DFT results

Within r²SCAN+D4, a Zn substitutional on Ga (ZnGa) (next to 2 As and 2 Bi) in As₃BiGa₄ (C2) (sublattice concentration 1/24) (remark: doubtful: it includes the strain energy of another functional's geometry) is found to have a substitutional energy of 0.30 eV.
In substituting for Zn (6-fold site) in Ti3Zn3N (Fd-3m) (1 in 12) was studied in SevenNet-l3i5 (machine-learned potential), where its substitutional energy equals 0.70 eV.
A Bi substitutional on Hf (BiHf) in Hf₂Se₈TiZr (C2/m) (sublattice concentration 1/8) was studied in LDA (remark: doubtful: it includes the strain energy of another functional's geometry), where its substitutional energy equals 3.55 eV.
In substituting for Pd in MoPd2 (I4/mmm) (1 in 18) was studied in vdW-DF3-opt1 (remark: doubtful: it includes the strain energy of another functional's geometry), where its substitutional energy equals 0.07 eV.